| compound | symmetry | system | functional | remark | result |
|---|---|---|---|---|---|
| beta-silicon nitride | - | pair made of phosphorus incorporated on the silicon sublattice and hafnium incorporated on the silicon sublattice, charge -3, atom: N with 2 Si at 1.72 to 1.77 Å, 1 P at 1.83 Å and 1 Hf at 2.37 Å, 1.8 Å from the defect | r²SCAN | - | ground-state Bader charge of N -2.21 e; change in N Bader charge relative to the perfect crystal 0.10 e |
| zincblende gallium phosphide | F-43m | pair made of silicon incorporated on the gallium sublattice and oxygen incorporated on the phosphorus sublattice, charge -1, spin 1/2, about C1 symmetry, nucleus: P with 4 Ga at 2.35 to 2.57 Å, 2.57 Å from the atom with the most spin | DD-PBE0 on HSE06 geometries | this charge is never the stable one; the isotropic part lacks core polarization | ³¹P isotropic hyperfine interaction a_iso 234 MHz; ³¹P anisotropic hyperfine coupling constant b (A∥ = a + 2b) 5.90 MHz |
| reaction SiCl* → Cl* + Si* on Ni-terminated δ-Ni2Si(100) (axes b < a < c) precovered with 15.3 Si per nm² | - | in-plane cell area 1.05 nm² | harmonic transition-state theory on r²SCAN+rVV10//rev-vdW-DF2 | the same calculation in rev-vdW-DF2 missed its lab check on clean surfaces' barriers; the barrier may be too high, as the path starts above the reactants' lowest state | log10 of the reverse rate coefficient in s⁻¹ per surface site at 300 °C, for unit coverages of the reacting species 2.6 |
| 12.5 cat.% Al-doped tetragonal (P42/nmc) ZrO₂ with charge-compensating vacancies on 3.12% of the oxygen sites and the dopants filling consecutive cation planes perpendicular to the c axis of the polar phase | - | supercell of Zr₂₈Al₄O₆₂, σ_ij = 0 for all components | LDA | not checked against measurements; the cell is held, and may deform if free | mean optical dielectric constant 5.26 |
| non-crystalline In–Ga–Zn oxide with [In]:[Ga]:[Zn] = 3:1:1 | - | O atom (bonded to 1 In, 1 Ga and 1 Zn; 2.48 Å from the defect) at an O vacancy holding one H (charge +1; as H on metal; the missing O was bonded to 2 In and 2 Zn; nearest metals Zn at 1.5 Å, In at 2.2 Å, In at 2.3 Å, Zn at 2.3 Å and Zn at 3.4 Å) | r²SCAN | not checked against measurements; a learned potential made the glass; without the cell's charged background, about 0.2 eV higher per unit of positive charge; with the core hole its sign may differ | initial-state O 1s core-level binding energy shift relative to the O average in the defect-free film -0.13 eV; initial-state ΔBE(O 1s) vs. the same atom without the defect -0.13 eV |
| GaN(10-10) passivated with one NH₂ group on every outermost Ga and one H atom on every outermost N | - | band of the Hf-N stretch of NH bonded to Ga and Hf (mixed with the Ga-N stretch of NH bonded to Ga and Hf; one mode per cell) at the reacting site after the step N-H* + HfCl4 → N-HfCl3* + HCl, in-plane cell area of 1.0 nm² | PBEsol | not checked against measurements; the product may have lower forms | absolute IR intensity A per cell (E-field perpendicular to the surface) 45 km/mol |
| zinc-blende GaAs | F-43m | As on Ga's site next to Te on As's site, charge +1, atom: Te with 3 Ga at 2.64 Å, part of the defect | r²SCAN | - | ground-state Bader charge of Te -0.47 e |
| initially unpassivated InP(110) with iodine adsorbed to an areal density of 10.9 atoms/nm² | - | removal of one surface atom as PI3(g), surface area of 1.47 nm² per cell | HSE06//r²SCAN+rVV10 | not checked against measurements; a rebuilt layer, which a real surface needn't reach; an upper bound | E_removal (easiest site found, any ligands from the surface) 0.66 eV |
| the aqueous cleavage of the Si-H bond of SiH2(OH)-H by HF | - | 3 further explicit waters, etchant at 1 mol/L, associative path | ωB97M-V/SMD//B3LYP-D4 | this method missed its lab check | gas-phase electronic component of the free-energy barrier at 25 °C 28.7 kJ/mol; continuum solvation component of the Gibbs free energy barrier at 25 °C -6.3 kJ/mol; ΔZPE term of the free-energy barrier ΔG‡ at 25 °C 1.0 kJ/mol; thermal enthalpy part of the Gibbs energy barrier at 25 °C -0.2 kJ/mol; −TΔS‡ at 25 °C 41.0 kJ/mol |
| the reaction N2H4* → 2 NH2* on Mo(321) precovered with 9.0 CO per nm² | - | 1.11 nm² cell | r²SCAN+rVV10//rev-vdW-DF2 | the same calculation in rev-vdW-DF2 missed its lab check on clean surfaces' barriers; the layer has a lower arrangement that the search missed; counts from the reactant's rearranged layer; the search may have missed a lower arrangement of the layer; any barrier to entering the layer is left out | saddle-point energy with respect to the gaseous reactant -1.99 eV |
| titanium disilicide (TiSi₂) | Fddd | yttrium diffusion by exchange with a vacancy, substitutional on the Ti site, paired with a Ti vacancy, a < b < c setting, chemical potentials limited by the elemental phases or spontaneous vacancy formation, competing compounds neglected | RPBE on r²SCAN geometries | the same calculation in r2SCAN missed its lab check; an upper bound; diffusion in real samples may be far faster | Ti-rich activation energy for diffusion via equilibrium vacancies 7.13 eV; Si-rich activation energy for diffusion via equilibrium vacancies 5.59 eV |
| amorphous CaMgSi2O6 | - | reaction Ca-O + HF → Ca-F + H-O of one molecule with one Ca-O bond, at one 2.43 Å bond picked as typical, with the attacked Ca bonded to 7 O, and the leaving O to 1 Si and 3 Ca at angles of 105°, 110° and 117° to the bond, with the molecule beside it, before it reacts | r²SCAN+rVV10 | a learned potential made the glass; other bonds change too | QTAIM charge of the attacked Ca center 1.64 e; QTAIM charge of the leaving O atom -1.60 e; q_Bader(F of the molecule) -0.81 e; QTAIM charge of the transferred H atom 0.68 e |